{"compound": "Ca2Mg6Y", "space_group": "P6/mmm", "method": "DFT (PBEsol)", "average volume per atom [Å3/atom]": 27.1}
{"compound": "Hf2PtAu", "space_group": "P21/m", "method": "DFT (r2SCAN)", "average volume per atom [Å3/atom]": 19.3}
{"compound": "Ba2PbSrO4", "space_group": "Cmmm", "method": "r2SCAN+rVV10", "average volume per atom [Å3/atom]": 19.1}
{"compound": "Zr3S", "space_group": "Cmcm", "method": "DFT (r2SCAN)", "average volume per atom [Å3/atom]": 19.6}